Computed values

Calculations on Au₃As in Pm3̄m with SCAN yield an electronic DOS in a window of about ±0.2 eV centered on the Fermi energy of 0.336 states/eV per atom.
With optB88-vdW, we obtain for NbScBa₂O₆ in P4/mmm (under biaxial strain of -1% in the (001) plane) (remark: doubtful) a hole eff. mass (directional harmonic avg.) of 1.660 m_0.